Relaxed structures from a DFT study of an O vacancy near the interface of GeO2 on Ge(110)

They can include metastable forms and reference structures, such as a clean host or a free molecule. Learned potentials proposed many of the starting structures, and made any amorphous part.

A periodic cell (Ge127H4O70, charge +1, net moment 1 μB), relaxed in r2SCAN:
201
Lattice="11.3532 0 0 0 12.0419 0 -0.2367 0.3268 27.2834" pbc="T T T"
Ge 2.768 2.121 0.7
Ge 8.479 6.133 0.728
Ge 1.337 0.14 0.839
Ge 7.266 3.986 0.837
Ge 2.612 6.188 0.762
Ge 2.658 10.081 0.809
Ge 8.399 10.128 0.785
Ge 7.077 0.125 0.92
Ge 8.652 1.954 0.945
Ge 1.319 4.092 0.882
Ge 7.069 8.113 1.031
Ge 1.181 8.153 1.043
Ge 4.252 2.124 2.707
Ge 4.237 6.11 2.707
Ge 5.588 0.076 2.84
Ge 5.718 4.104 2.783
Ge 9.875 6.104 2.815
Ge 4.171 10.107 2.813
Ge 9.816 10.146 2.825
Ge -0.003 0.046 2.906
Ge 10.001 2.085 2.945
Ge -0.012 4.128 2.935
Ge 5.632 8.121 2.981
Ge 11.219 8.142 3.044
Ge 7.02 0.091 4.843
Ge 2.822 2.102 4.759
Ge 2.842 6.103 4.788
Ge 8.46 6.101 4.846
Ge 1.423 0.067 4.885
Ge 8.465 2.09 4.856
Ge 1.419 4.112 4.897
Ge 7.043 4.1 4.854
Ge 1.395 8.098 4.933
Ge 2.813 10.1 4.86
Ge 8.446 10.142 4.856
Ge 7.051 8.114 4.964
Ge 4.207 2.094 6.81
Ge 9.901 2.091 6.85
Ge 4.232 6.107 6.838
Ge 9.898 10.116 6.843
Ge -0.034 0.085 6.873
Ge 5.627 0.092 6.851
Ge -0.033 4.103 6.88
Ge 5.638 4.095 6.863
Ge 9.89 6.098 6.863
Ge -0.043 8.101 6.907
Ge 4.231 10.108 6.864
Ge 5.648 8.107 6.966
Ge 2.778 2.094 8.825
Ge 2.806 6.106 8.849
Ge 2.784 10.104 8.85
Ge 7.076 12.124 8.827
Ge 8.492 2.091 8.85
Ge 1.374 4.112 8.89
Ge 7.069 4.091 8.867
Ge 8.491 6.098 8.901
Ge 1.372 8.092 8.9
Ge 8.487 10.107 8.859
Ge 1.372 12.119 8.891
Ge 7.072 8.095 8.97
Ge 4.215 2.083 10.814
Ge 4.241 10.088 10.817
Ge 5.625 12.109 10.791
Ge 9.915 2.119 10.85
Ge -0.036 4.127 10.907
Ge 5.629 4.092 10.852
Ge 4.219 6.088 10.871
Ge -0.012 8.094 10.927
Ge 9.911 10.083 10.857
Ge -0.058 12.116 10.908
Ge 9.863 6.113 10.957
Ge 5.651 8.09 10.998
Ge 7.141 12.103 12.696
Ge 2.789 2.073 12.816
Ge 8.421 2.121 12.778
Ge 2.911 10.112 12.848
Ge 8.5 10.067 12.848
Ge 1.363 4.074 12.925
Ge 6.944 4.108 12.917
Ge 2.835 6.068 12.906
Ge 1.474 8.103 12.9
Ge 1.442 12.072 12.874
Ge 8.401 6.101 12.985
Ge 6.99 8.135 13.114
Ge 5.849 0.226 14.706
Ge 4.219 2.036 14.789
Ge 9.802 1.979 14.774
Ge 0 8.044 14.847
Ge 9.896 9.986 14.848
Ge -0.125 12.024 14.763
Ge 11.199 3.988 14.884
Ge 9.901 6.075 14.948
Ge 4.329 10.345 14.86
Ge 5.498 4.116 14.954
Ge 4.157 6.209 15
Ge 5.511 8.235 15.232
O 2.955 10.722 15.978
O 7.01 0.306 16.109
H 8.979 9.935 16.067
O 3.138 1.642 16.184
O 6.796 3.807 16.151
O 0.88 3.79 16.33
O 2.96 6.223 16.326
O 8.961 6.353 16.448
O 0.808 8.176 16.437
Ge 8.442 1.214 16.649
O 0.734 12.146 16.558
Ge 2.58 12.178 16.817
O 6.101 8.132 16.923
H 6.218 11.43 17.223
Ge 2.049 7.337 17.315
O 9.388 11.941 17.454
O 5.497 10.857 17.568
Ge 6.943 3.586 17.884
Ge 10.963 0.343 18.006
O 7.99 2.198 18.03
Ge 0.276 3.59 17.953
Ge 9.111 5.848 18.117
O 2.956 8.61 18.09
O 10.889 2.041 18.234
Ge 6.062 9.341 18.219
O 10.354 4.674 18.354
O 2.784 0.232 18.526
O 5.441 3.138 18.647
O 7.617 5.039 18.569
O 1.349 6.363 18.576
O 7.694 9.362 18.851
O 1.61 3.626 19.049
O 9.456 7.186 19.189
O 0.225 11.478 19.341
O 3.884 5.282 19.469
Ge 2.142 5.189 19.615
O 5.095 9.083 19.65
Ge 3.386 8.861 19.775
Ge 1.889 11.692 19.924
Ge 8.241 8.161 20.001
Ge 4.818 3.93 20.076
O 6.925 7.072 20.351
O 2.489 10.178 20.49
O 3.117 7.56 20.878
O 3.658 3.067 21.03
O 6.189 4.354 21.056
O 1.919 0.845 21.169
O 1.509 5.392 21.224
O 7.427 0.917 21.356
O 8.76 8.96 21.467
Ge 9.046 1.613 21.552
Ge 6.7 5.918 21.621
O 4.626 0.471 21.7
Ge 3.324 1.602 21.906
O 8.87 3.309 21.958
Ge 1.949 6.895 21.989
O 0.538 7.903 22.165
O 6.309 10.439 22.17
Ge 6.223 12.186 22.347
O 5.356 6.556 22.549
O 8.117 5.782 22.643
Ge 7.716 9.568 22.76
O 10.001 1.032 22.929
O -0.001 10.545 22.953
Ge 8.682 4.285 23.384
O 2.825 1.912 23.542
O 2.674 6.481 23.519
Ge 0.236 8.932 23.543
O 8.551 10.791 23.65
Ge 10.117 11.535 23.714
O 7.218 8.309 23.839
O 6.35 0.772 23.976
Ge 5.758 7.373 24.028
O 10.211 4.575 24.186
O 4.569 3.901 24.323
O 10.139 8.411 24.411
O 7.453 3.724 24.508
O 4.442 8.407 24.572
O 1.579 8.777 24.683
Ge 3.068 3.122 24.788
O 1.766 4.298 24.86
Ge 2.046 7.093 25.022
H 3.946 12.256 25.02
O 0.195 2.174 25.165
Ge 5.993 4.442 25.176
O 6.152 6.179 25.227
Ge 0.072 3.93 25.265
Ge 5.416 12.184 25.333
O 10.523 11.654 25.399
O 0.451 6.422 25.486
O 5.979 10.524 25.605
Ge 10.443 7.491 25.877
Ge 4.763 9.342 26.03
Ge 10.864 1.058 26.345
O 3.259 2.33 26.342
O 9.075 6.573 26.415
O 3.088 6.793 26.389
O 3.374 10.243 26.584
O 5.875 0.978 26.793
O 9.329 1.829 26.76
H 9.044 10.428 26.827
O 5.803 4.028 26.853
O 11.098 4.264 26.967
O 5.428 8.266 27.21
O 10.933 8.581 27.156

A periodic cell (Ge127H4O70), relaxed in r2SCAN:
201
Lattice="11.3532 0 0 0 12.0419 0 -0.2367 0.3268 27.2834" pbc="T T T"
Ge 2.778 2.097 0.67
Ge 8.494 6.104 0.724
Ge 1.348 0.113 0.808
Ge 7.292 3.951 0.808
Ge 1.312 4.059 0.845
Ge 2.613 6.155 0.756
Ge 2.678 10.052 0.789
Ge 8.414 10.1 0.787
Ge 7.087 0.095 0.912
Ge 8.668 1.921 0.951
Ge 1.194 8.126 1.038
Ge 7.084 8.083 1.029
Ge 4.25 2.105 2.693
Ge 5.724 4.081 2.75
Ge 4.237 6.087 2.702
Ge 5.595 0.059 2.834
Ge 9.884 6.083 2.813
Ge 4.176 10.089 2.807
Ge 9.825 10.127 2.829
Ge -0.006 4.102 2.917
Ge 0.016 12.064 2.889
Ge 10.011 2.056 2.951
Ge 5.636 8.099 2.973
Ge 11.23 8.123 3.04
Ge 7.019 0.077 4.847
Ge 2.828 2.087 4.756
Ge 7.043 4.085 4.833
Ge 2.845 6.087 4.788
Ge 8.465 6.085 4.844
Ge 8.47 2.075 4.862
Ge 1.419 4.096 4.89
Ge 1.399 8.084 4.935
Ge 2.822 10.085 4.861
Ge 8.449 10.128 4.861
Ge 1.429 12.093 4.876
Ge 7.052 8.098 4.963
Ge 4.206 2.087 6.816
Ge 4.231 6.097 6.842
Ge 5.629 0.085 6.862
Ge 9.898 2.084 6.864
Ge -0.029 4.094 6.885
Ge 5.642 4.086 6.851
Ge 9.89 6.09 6.869
Ge -0.043 8.095 6.911
Ge 4.233 10.099 6.872
Ge 9.893 10.109 6.855
Ge -0.033 12.119 6.862
Ge 5.651 8.097 6.971
Ge 2.777 2.09 8.837
Ge 7.072 12.124 8.847
Ge 8.492 2.09 8.875
Ge 1.369 4.108 8.908
Ge 7.066 4.09 8.861
Ge 2.801 6.105 8.856
Ge 8.494 6.095 8.911
Ge 1.367 8.094 8.909
Ge 2.785 10.105 8.861
Ge 8.482 10.105 8.879
Ge 1.364 12.116 8.881
Ge 7.068 8.09 8.982
Ge 4.21 2.086 10.835
Ge 5.619 4.097 10.842
Ge 4.236 10.095 10.837
Ge 5.626 12.114 10.82
Ge 9.906 2.119 10.887
Ge -0.04 4.125 10.937
Ge 4.205 6.094 10.883
Ge -0.02 8.107 10.936
Ge 9.897 10.092 10.883
Ge -0.057 12.119 10.895
Ge 9.86 6.117 10.975
Ge 5.644 8.096 11.013
Ge 7.142 12.115 12.732
Ge 2.782 2.067 12.84
Ge 8.424 2.129 12.836
Ge 6.936 4.112 12.898
Ge 2.796 6.087 12.907
Ge 1.464 8.14 12.908
Ge 2.922 10.143 12.878
Ge 8.499 10.078 12.897
Ge 1.417 12.077 12.855
Ge 1.35 4.067 12.97
Ge 8.381 6.113 12.997
Ge 6.976 8.151 13.136
Ge 5.87 0.277 14.756
Ge 9.795 1.923 14.839
Ge 4.205 2.048 14.834
Ge -0.026 8.071 14.849
Ge -0.062 12.048 14.801
Ge 11.16 3.958 14.932
Ge 5.458 4.151 14.903
Ge 9.918 6.073 14.932
Ge 9.915 10.049 14.886
Ge 4.332 10.408 14.921
Ge 4.131 6.236 14.982
Ge 5.473 8.268 15.253
O 2.983 10.76 16.027
O 6.785 3.963 16.09
H 9.026 10.056 16.133
O 6.996 0.421 16.178
O 3.205 1.669 16.262
O 2.94 6.19 16.316
O 0.728 0.2 16.385
O 0.773 3.892 16.432
O 0.801 8.158 16.43
O 9.053 6.378 16.472
Ge 8.47 1.23 16.792
Ge 2.425 12.231 16.788
O 6.055 8.137 16.95
H 6.237 11.469 17.235
Ge 2.035 7.31 17.303
O 5.503 10.877 17.517
Ge 6.911 3.748 17.817
O 8.049 2.453 18.005
Ge 0.173 3.576 18.039
O 9.105 12.092 17.963
Ge 9.118 5.892 18.145
O 2.987 8.549 18.071
O 10.931 1.964 18.169
Ge 6.016 9.374 18.224
O 5.411 3.221 18.542
O 10.265 4.658 18.539
O 7.537 5.215 18.523
O 2.618 12.244 18.51
O 1.309 6.362 18.575
O 7.647 9.399 18.859
O 1.537 3.62 19.111
Ge 10.137 0.787 19.207
O 9.449 7.239 19.211
O 3.84 5.303 19.461
Ge 2.1 5.186 19.609
O -0.025 11.596 19.624
O 5.026 9.211 19.656
Ge 3.32 8.925 19.754
Ge 1.694 11.729 19.896
Ge 4.798 3.945 20.01
Ge 8.225 8.21 19.996
O 6.882 7.172 20.406
O 2.297 10.174 20.405
O 6.207 4.354 20.948
O 3.142 7.635 20.906
O 3.687 3.059 20.997
O 1.913 0.852 21.174
O 1.523 5.413 21.233
O 7.466 0.818 21.303
Ge 9.092 1.494 21.385
O 8.776 9.02 21.448
Ge 6.722 5.896 21.563
O 4.66 0.472 21.654
O 8.978 3.197 21.79
Ge 3.337 1.584 21.854
Ge 1.981 6.914 21.98
O 0.54 7.872 22.189
O 6.292 10.416 22.203
Ge 6.234 12.169 22.323
O 8.204 5.696 22.48
O 5.393 6.433 22.575
O 10.044 0.939 22.761
Ge 7.718 9.557 22.754
O 0.029 10.516 22.965
Ge 8.74 4.187 23.213
O 2.885 1.888 23.513
O 2.704 6.475 23.509
Ge 0.248 8.907 23.557
O 8.554 10.769 23.661
Ge 10.123 11.512 23.669
O 7.254 8.243 23.782
O 6.365 0.76 23.952
Ge 5.796 7.313 24.016
O 10.23 4.496 24.088
O 7.466 3.657 24.309
O 4.596 3.899 24.295
O 10.145 8.395 24.42
O 4.484 8.349 24.562
O 1.587 8.745 24.705
Ge 3.104 3.103 24.752
O 1.785 4.265 24.814
Ge 2.055 7.054 25.011
H 3.967 12.219 24.994
O 0.193 2.14 25.115
Ge 6.069 4.389 25.092
Ge 0.088 3.897 25.201
O 6.234 6.126 25.212
Ge 5.438 12.148 25.305
O 0.45 6.379 25.446
O 10.498 11.659 25.358
O 6.003 10.486 25.564
Ge 10.454 7.455 25.868
Ge 4.793 9.303 26.009
Ge 10.87 1.043 26.316
O 3.28 2.321 26.316
O 9.091 6.533 26.411
O 3.09 6.755 26.383
O 3.408 10.206 26.572
O 5.885 0.926 26.778
O 9.343 1.816 26.758
O 5.921 3.927 26.761
H 9.057 10.403 26.828
O 11.11 4.228 26.908
O 5.459 8.229 27.189
O 10.944 8.537 27.152

A periodic cell (Ge127H4O70), relaxed in r2SCAN:
201
Lattice="11.3532 0 0 0 12.0419 0 -0.2367 0.3268 27.2834" pbc="T T T"
Ge 2.769 2.108 0.693
Ge 8.478 6.127 0.728
Ge 1.341 0.125 0.835
Ge 7.275 3.975 0.824
Ge 2.606 6.183 0.755
Ge 2.664 10.071 0.803
Ge 8.403 10.123 0.772
Ge 7.075 0.116 0.901
Ge 8.66 1.942 0.936
Ge 1.319 4.08 0.868
Ge 1.177 8.147 1.042
Ge 7.071 8.11 1.026
Ge 4.252 2.118 2.701
Ge 4.237 6.106 2.699
Ge 5.593 0.071 2.832
Ge 5.721 4.097 2.772
Ge 9.876 6.1 2.815
Ge 4.175 10.101 2.809
Ge 9.816 10.144 2.821
Ge 0.004 0.04 2.904
Ge 10.003 2.077 2.942
Ge -0.009 4.122 2.927
Ge 5.636 8.116 2.979
Ge 11.219 8.14 3.046
Ge 7.019 0.088 4.841
Ge 2.824 2.098 4.755
Ge 7.042 4.096 4.848
Ge 2.845 6.099 4.784
Ge 8.462 6.097 4.846
Ge 1.423 0.063 4.888
Ge 8.467 2.087 4.854
Ge 1.419 4.109 4.892
Ge 1.397 8.095 4.933
Ge 2.816 10.098 4.858
Ge 8.447 10.139 4.854
Ge 7.052 8.11 4.964
Ge 4.205 2.092 6.809
Ge 4.231 6.106 6.838
Ge 9.896 10.114 6.844
Ge -0.034 0.083 6.877
Ge 5.627 0.091 6.852
Ge 9.9 2.09 6.852
Ge -0.031 4.102 6.877
Ge 5.638 4.093 6.86
Ge 9.889 6.097 6.864
Ge -0.042 8.099 6.909
Ge 4.229 10.107 6.865
Ge 5.648 8.106 6.966
Ge 2.776 2.093 8.824
Ge 7.074 12.125 8.831
Ge 8.493 2.091 8.856
Ge 1.371 4.112 8.89
Ge 7.066 4.09 8.867
Ge 2.805 6.107 8.852
Ge 8.489 6.099 8.902
Ge 1.369 8.094 8.906
Ge 2.783 10.108 8.853
Ge 8.486 10.108 8.863
Ge 1.367 12.12 8.899
Ge 7.068 8.096 8.972
Ge 4.209 2.082 10.814
Ge 4.238 10.097 10.823
Ge 5.629 12.116 10.802
Ge 9.911 2.119 10.86
Ge -0.04 4.127 10.906
Ge 5.626 4.089 10.853
Ge 4.216 6.089 10.876
Ge -0.018 8.098 10.933
Ge 9.903 10.088 10.866
Ge -0.058 12.117 10.924
Ge 9.856 6.113 10.961
Ge 5.643 8.097 10.997
Ge 7.139 12.119 12.719
Ge 2.781 2.072 12.814
Ge 8.443 2.126 12.807
Ge 1.359 4.079 12.922
Ge 6.934 4.096 12.921
Ge 2.828 6.073 12.909
Ge 1.473 8.113 12.903
Ge 2.916 10.121 12.859
Ge 8.49 10.075 12.859
Ge 1.431 12.071 12.901
Ge 8.375 6.104 12.978
Ge 6.98 8.143 13.108
Ge 5.843 0.24 14.733
Ge 4.185 2.03 14.804
Ge 9.819 1.99 14.818
Ge -0.012 8.044 14.84
Ge -0.126 12.019 14.812
Ge 11.199 4.024 14.883
Ge 9.878 6.088 14.927
Ge 9.887 9.99 14.856
Ge 4.34 10.345 14.874
Ge 5.479 4.109 14.957
Ge 4.155 6.211 15
Ge 5.512 8.23 15.228
O 2.961 10.697 15.986
O 7 0.336 16.13
O 3.027 1.615 16.131
O 6.787 3.812 16.138
H 8.972 9.933 16.077
O 0.889 4.019 16.333
O 2.994 6.233 16.349
O 8.979 6.387 16.445
O 0.787 8.13 16.435
O 0.701 12.031 16.593
Ge 8.438 1.239 16.679
Ge 2.534 12.145 16.82
O 6.1 8.107 16.915
H 6.223 11.415 17.244
Ge 2.028 7.307 17.328
O 5.5 10.818 17.536
O 9.357 11.954 17.494
O 10.917 2.075 17.868
Ge 6.928 3.619 17.881
Ge 0.261 3.664 17.925
O 7.985 2.244 18.035
Ge 10.924 0.372 18.062
Ge 9.089 5.876 18.119
O 2.898 8.601 18.108
Ge 6.064 9.313 18.218
O 10.268 4.639 18.371
O 2.809 0.227 18.516
O 7.561 5.107 18.522
O 5.411 3.173 18.614
O 1.317 6.307 18.564
O 7.689 9.345 18.849
O 1.541 3.606 19.082
O 9.454 7.203 19.194
O 0.254 11.521 19.363
O 3.846 5.279 19.462
Ge 2.113 5.163 19.645
O 5.081 9.048 19.633
Ge 3.371 8.857 19.781
Ge 1.922 11.718 19.936
Ge 8.245 8.172 20.031
Ge 4.812 3.945 20.07
O 6.938 7.078 20.388
O 2.505 10.192 20.493
O 3.096 7.556 20.881
O 3.647 3.092 21.028
O 6.201 4.357 21.016
O 1.962 0.863 21.178
O 1.477 5.401 21.243
O 7.512 0.929 21.309
Ge 9.28 1.572 21.261
O 8.769 8.991 21.476
Ge 6.726 5.896 21.642
O 4.68 0.515 21.718
Ge 3.369 1.617 21.921
O 8.941 3.274 21.885
Ge 1.925 6.908 22.001
O 0.53 7.931 22.174
O 6.328 10.487 22.195
Ge 6.329 12.263 22.306
O 5.354 6.509 22.556
O 8.118 5.733 22.674
Ge 7.715 9.598 22.776
O 9.911 1.074 22.962
O -0.016 10.57 22.96
Ge 8.713 4.175 23.313
O 2.836 1.927 23.548
O 2.658 6.487 23.525
Ge 0.214 8.966 23.553
Ge 10.09 11.598 23.697
O 7.208 8.292 23.803
O 8.587 10.714 23.752
O 6.398 0.783 23.98
Ge 5.763 7.352 24.02
O 10.204 4.541 24.203
O 4.58 3.908 24.329
O 10.138 8.383 24.414
O 7.475 3.693 24.495
O 4.444 8.386 24.573
O 1.567 8.791 24.69
Ge 3.082 3.128 24.797
O 1.773 4.296 24.885
Ge 2.042 7.112 25.026
H 3.972 12.232 24.99
O 0.258 2.151 25.203
Ge 6.034 4.428 25.152
O 6.154 6.171 25.236
Ge 0.073 3.902 25.256
Ge 5.447 12.171 25.292
O 10.538 11.632 25.399
O 0.466 6.424 25.521
O 5.993 10.508 25.606
Ge 10.445 7.481 25.879
Ge 4.769 9.334 26.02
Ge 10.876 1.025 26.335
O 3.283 2.333 26.352
O 9.08 6.563 26.429
O 3.088 6.814 26.395
O 3.378 10.231 26.583
O 5.858 0.949 26.787
O 9.354 1.818 26.769
O 5.828 4.015 26.837
H 9.054 10.426 26.819
O 11.099 4.253 26.965
O 5.419 8.269 27.223
O 10.919 8.571 27.172

A periodic cell (Ge127H4O70, charge +2), relaxed in r2SCAN:
201
Lattice="11.3532 0 0 0 12.0419 0 -0.2367 0.3268 27.2834" pbc="T T T"
Ge 2.76 2.125 0.737
Ge 2.642 6.18 0.747
Ge 8.461 6.159 0.684
Ge 2.691 10.138 0.733
Ge 8.455 10.155 0.812
Ge 1.331 0.155 0.872
Ge 7.169 0.175 0.912
Ge 8.702 2.017 0.924
Ge 7.239 4.016 0.896
Ge 1.327 4.102 0.885
Ge 1.228 8.171 0.96
Ge 7.073 8.172 0.982
Ge 4.258 2.153 2.722
Ge 4.249 6.129 2.704
Ge 5.583 0.099 2.77
Ge 5.724 4.129 2.848
Ge 9.879 6.151 2.775
Ge 4.17 10.126 2.767
Ge 9.847 10.167 2.849
Ge -0.006 0.079 2.928
Ge 10.027 2.136 2.933
Ge -0.001 4.177 2.93
Ge 5.64 8.146 2.94
Ge 11.267 8.173 2.987
Ge 7.026 0.116 4.789
Ge 2.826 2.136 4.768
Ge 8.468 2.12 4.825
Ge 2.857 6.141 4.781
Ge 8.476 6.141 4.828
Ge 2.824 10.13 4.834
Ge 1.437 0.099 4.891
Ge 7.062 4.136 4.895
Ge 1.432 4.155 4.887
Ge 1.405 8.129 4.911
Ge 7.053 8.143 4.938
Ge 8.452 10.165 4.856
Ge 5.632 0.123 6.81
Ge 4.216 2.13 6.816
Ge 9.908 2.122 6.813
Ge 4.241 6.146 6.83
Ge 4.236 10.139 6.844
Ge 9.907 10.152 6.843
Ge -0.024 0.118 6.873
Ge -0.029 4.138 6.858
Ge 5.643 4.133 6.896
Ge 9.895 6.134 6.854
Ge -0.037 8.134 6.893
Ge 5.657 8.143 6.948
Ge 7.077 0.114 8.792
Ge 2.786 2.132 8.833
Ge 8.49 2.128 8.8
Ge 2.809 6.146 8.832
Ge 2.786 10.133 8.836
Ge 1.381 0.111 8.895
Ge 1.379 4.149 8.867
Ge 7.068 4.128 8.904
Ge 8.492 6.135 8.895
Ge 1.368 8.128 8.898
Ge 8.496 10.15 8.856
Ge 7.086 8.142 8.952
Ge 4.23 2.115 10.825
Ge 9.913 2.154 10.783
Ge 4.249 6.152 10.833
Ge 4.229 10.114 10.814
Ge 5.615 12.131 10.755
Ge 5.633 4.135 10.913
Ge -0.031 4.165 10.878
Ge -0.029 8.135 10.929
Ge 9.897 10.123 10.873
Ge -0.065 12.154 10.903
Ge 9.86 6.146 10.953
Ge 5.677 8.14 10.983
Ge 8.381 2.138 12.669
Ge 7.108 12.118 12.67
Ge 2.798 2.111 12.823
Ge 1.463 4.173 12.829
Ge 2.86 6.178 12.836
Ge 2.864 10.148 12.837
Ge 1.411 8.147 12.935
Ge 8.486 10.1 12.877
Ge 1.418 12.124 12.888
Ge 6.954 4.134 13.001
Ge 8.421 6.122 13.005
Ge 6.985 8.155 13.128
Ge 9.931 2.111 14.494
Ge 5.795 0.251 14.669
Ge -0.019 4.045 14.742
Ge 4.198 2.077 14.832
Ge 11.192 12.08 14.778
Ge -0.052 8.071 14.936
Ge 9.868 10.041 14.9
Ge 4.256 10.38 14.861
Ge 9.891 6.05 14.998
Ge 4.115 6.238 14.953
Ge 5.45 4.168 15.051
Ge 5.468 8.268 15.24
O 7.082 0.238 15.976
O 8.996 2.445 15.993
O 2.886 10.777 15.997
H 8.963 10.046 16.131
O 0.917 3.451 16.167
O 2.833 6.196 16.213
O 3.199 1.658 16.283
O 8.783 6.139 16.418
O 0.784 8.209 16.521
O 0.641 0.238 16.611
O 6.332 4.214 16.592
Ge 2.507 12.227 16.85
O 6.124 8.188 16.911
Ge 8.064 1.327 16.975
H 6.324 11.33 17.082
Ge 2.075 7.34 17.291
O 9.21 12.142 17.611
O 5.667 10.938 17.697
Ge 0.365 3.541 17.813
Ge 6.973 3.279 17.924
O 10.742 4.949 17.951
O 3.118 8.558 17.998
Ge 10.844 0.482 18.052
Ge 9.151 5.624 18.055
Ge 6.096 9.343 18.246
O 10.837 2.162 18.437
O 2.707 12.245 18.567
O 8.041 4.431 18.722
O 1.558 6.449 18.691
O 1.738 3.606 18.869
O 7.702 9.224 18.944
O 5.696 2.75 19.006
O 9.406 6.969 19.153
O 0.094 11.497 19.313
Ge 2.278 5.112 19.549
O 4.032 5.061 19.455
Ge 3.397 8.807 19.717
O 5.093 9.163 19.673
Ge 1.76 11.589 19.892
Ge 8.193 7.913 19.981
Ge 4.867 3.716 20.191
O 6.898 6.76 20.249
O 2.332 10.033 20.375
O 3.238 7.513 20.859
O 3.649 2.817 21.042
O 1.831 0.648 21.234
O 7.441 0.607 21.23
O 1.691 5.273 21.188
O 6.047 4.234 21.355
O 8.717 8.588 21.522
Ge 6.63 5.83 21.687
O 4.495 12.211 21.828
Ge 3.23 1.408 21.939
Ge 2.068 6.802 21.94
O 0.635 7.793 22.123
Ge 6.142 11.82 22.092
O 6.322 10.113 22.176
O 8.387 3.042 22.431
O 5.381 6.695 22.548
Ge 8.249 1.356 22.614
O 8.049 5.706 22.729
Ge 7.787 9.312 22.818
O 9.855 0.859 23
O 0.068 10.458 22.95
O 2.753 6.419 23.505
Ge 0.312 8.817 23.493
O 6.75 0.71 23.631
O 2.805 1.761 23.585
Ge 8.541 4.303 23.647
O 8.598 10.637 23.572
Ge 10.172 11.357 23.772
Ge 5.704 7.396 24.098
O 7.247 8.229 24.052
O 10.179 4.499 24.188
O 10.183 8.336 24.338
O 4.568 3.744 24.383
O 4.433 8.524 24.54
H 4.369 0.656 24.657
O 1.611 8.687 24.679
Ge 3.024 3.007 24.809
O 1.756 4.218 24.815
O 7.412 3.825 24.896
Ge 2.071 6.996 25
O 0.176 2.121 25.133
Ge 5.73 0.323 25.194
Ge 0.065 3.88 25.268
O 5.924 6.184 25.31
Ge 5.828 4.452 25.362
O 0.455 6.34 25.426
O 6.04 10.657 25.381
O 10.551 11.571 25.444
Ge 10.459 7.43 25.831
Ge 4.791 9.538 25.933
Ge 10.873 1.027 26.355
O 3.227 2.233 26.365
O 9.069 6.537 26.361
O 3.116 6.7 26.357
O 3.467 10.515 26.513
O 6.267 1.129 26.605
O 9.327 1.814 26.715
H 9.103 10.445 26.858
O 5.62 4.096 27.043
O 11.106 4.22 26.965
O 5.45 8.475 27.122
O 10.954 8.529 27.093
